rhombohedral CuMgScS<sub>3</sub> (space group R3m) by HSE06 → theoretical E<sub>gap</sub> 1.4 eV
tetragonal CsScTe<sub>4</sub> (space group P4/nbm) by HSE06 → theoretical E<sub>gap</sub> 0.4 eV
orthorhombic RbPSeS<sub>2</sub> (space group Immm) by an optimally tuned hybrid with spin-orbit coupling → theoretical E<sub>gap</sub> 3.1 eV
layered perovskite lanthanum dititanate (space group P2<sub>1</sub>) by HSE06 → theoretical E<sub>gap</sub> 4.5 eV [lab value: band gap 3.8 eV (monoclinic perovskite)]
CsRhPd3Te2 (space group Amm2) by r2SCAN → theoretical E<sub>gap</sub> 0.0 eV
orthorhombic Sr<sub>3</sub>SnS (space group Pnma) by an optimally tuned hybrid with spin-orbit coupling → theoretical E<sub>gap</sub> 1.2 eV
LiCoSi2O6 (space group C2/c) by TASK → theoretical E<sub>gap</sub> 1.8 eV
tetragonal titanium dioxide (space group I4/m) by HSE06 → theoretical E<sub>gap</sub> 4.0 eV [lab value: TiO2 (phase not stated): band gap 3.0 eV (bulk)]
trigonal HgSb<sub>2</sub>O<sub>6</sub> (space group P-31m) by HSE06 → theoretical E<sub>gap</sub> 2.2 eV
tetragonal MgCdSn<sub>2</sub>P<sub>4</sub> (space group I-4) by DD-r2SCANH with spin-orbit coupling → theoretical E<sub>gap</sub> 2.0 eV
tetragonal CdAl<sub>2</sub>GeAs<sub>4</sub> (space group I-4) by HSE06 with spin-orbit coupling → theoretical E<sub>gap</sub> 1.0 eV
rhombohedral LiLa<sub>3</sub>CdO<sub>6</sub> (space group R-3c) by r2SCAN → theoretical E<sub>gap</sub> 3.4 eV